Simulation summary

Q: What does r2SCAN meta-GGA give for Ti3Ca2O8 [C2/m]?
A: The maximum over directions of the r2SCAN lattice thermal conductivity (LTC) at 300 K is 3.33 W m⁻¹ K⁻¹.

Q: What does r2SCAN meta-GGA give for Ti3La4O12 [R-3]?
A: The maximum over directions of the r2SCAN lattice thermal conductivity (LTC) at 300 K is 2.88 W m⁻¹ K⁻¹.